[r2SCAN] ordered CdSe0.2Te0.8(100) [I-4m2], 4.5 Å film: conduction band minimum below the vacuum level = 3.51 eV
[r2SCAN] monoclinic zinc diarsenide(001), 11.7 Å film: conduction band minimum below the vacuum level = 4.89 eV
[HISS] antifluorite magnesium germanide(110) [Fm-3m], 13.5 Å film: conduction band minimum below the vacuum level = 3.24 eV
[r²SCAN+rVV10] germanium telluride [P3m1], freestanding sheet, 3 layers (remark: doubtful): conduction band minimum below the vacuum level = 4.41 eV [expt.: GeTe (R3m): electron affinity 4.2 eV (2e+20 carriers per cm³, from Al-Al2O3-GeTe junction, tunnelling)]
[r²SCAN+rVV10+SOC] HfSn3S5Se3 [Pm], freestanding sheet, 1 layer: conduction band minimum below the vacuum level = 5.71 eV
[LDA] ordered InSe0.5S0.5 [P63mc], freestanding sheet, 2 layers: conduction band minimum below the vacuum level = 4.79 eV
[HSE12] ordered In0.25Ga0.25Al0.5P(100) [I-42m], 13.9 Å film: conduction band minimum below the vacuum level = 3.77 eV
[r2SCAN] Ba3ZnN2O(110) [P4/mmm], 11.5 Å film: conduction band minimum below the vacuum level = 1.67 eV
[PBEsol+D3(BJ)] MgZn2SSe2 [Imm2], (100) surface, 9.9 Å film: conduction band minimum below the vacuum level = 3.74 eV
[r2SCAN] indium niobate(010) [P2/c], 17.4 Å film: conduction band minimum below the vacuum level = 3.53 eV
[PBEsol+D3(BJ)] MgSn2O3 [Pmmn], freestanding sheet, 2 layers: conduction band minimum below the vacuum level = 2.77 eV
[HSE06] BaLaNO(11-20) [R3m], 7.5 Å film: conduction band minimum below the vacuum level = 0.97 eV
[HSE06] Cs2Al2P2S(010) [C2/m], 9.9 Å film: conduction band minimum below the vacuum level = 1.74 eV
[MGGAC] TiSnSe4 [P2/c], freestanding sheet, 2 layers: conduction band minimum below the vacuum level = 5.65 eV
[HSE12s] scandium aluminate(010) [P21/m], 11.3 Å film: conduction band minimum below the vacuum level = 1.43 eV
[PBEsol] TaMoReS6, neutral missing sulfur atom (v(S)) (next to 1 Re and 2 Ta) in a sheet, 27-atom cell: conduction band minimum below the vacuum level = 4.61 eV
[HSE12] Cu2HgGeS2Se2(110) [Fmm2], 5.6 Å film: conduction band minimum below the vacuum level = 4.36 eV
[BLYP] trigonal Te [P3121], (0001) surface, 11.9 Å film: conduction band minimum below the vacuum level = 4.63 eV [expt.: Te (P3121): electron affinity 4.44 eV (298 K)]
[LAK] YO2(010) [C2/m], 7.4 Å film: conduction band minimum below the vacuum level = 1.35 eV
[r2SCAN] ordered ZnS0.75Te0.25(11-20) [R3m], 3.9 Å film: conduction band minimum below the vacuum level = 2.89 eV
[HSE06] SbP5(001) [P21/m], 10.8 Å film: conduction band minimum below the vacuum level = 4.52 eV
[rVV10] Hf2SnS5Se [Cm], freestanding sheet, 1 layer (remark: doubtful): conduction band minimum below the vacuum level = 5.68 eV
[BLYP+D3] BaSr3Sb2O(100) [I4mm], 9.9 Å film: conduction band minimum below the vacuum level = 0.80 eV
[PBEsol] GaAlN2 [Pca21], (100) surface, 13.6 Å film: conduction band minimum below the vacuum level = 3.51 eV
[LDA] InSb2Se [P-1], (100) surface, 8.0 Å film: conduction band minimum below the vacuum level = 4.69 eV
[SCAN] PtS2 [R-3m], sheet, 1 layer: conduction band minimum below the vacuum level = 4.45 eV
[PBEsol] KBiSeTe(11-20) [R3m], 8.7 Å film: conduction band minimum below the vacuum level = 3.07 eV
[r²SCAN+rVV10] ordered Sc0.4In0.4Ga0.2N(010) [Immm], 9.1 Å film: conduction band minimum below the vacuum level = 3.18 eV
[PBEsol] thortveitite-type calcium pyroarsenate(110), 16.6 Å film (remark: doubtful: the cells may differ in a second way, such as a distortion that only some of them made, so their differences needn't come from the stated change): conduction band minimum below the vacuum level = 3.02 eV
[r2SCAN] HfO2 [P42/nmc], (100) surface, 7.1 Å film: conduction band minimum below the vacuum level = 1.78 eV [expt.: HfO2 (phase not stated): electron affinity 2.5 eV]
[PBEsol] silver aluminum telluride(010) [Pmn21], 8.8 Å film: conduction band minimum below the vacuum level = 4.12 eV
[LDA] potassium peroxide(110) [Cmce], 7.2 Å film: conduction band minimum below the vacuum level = 1.23 eV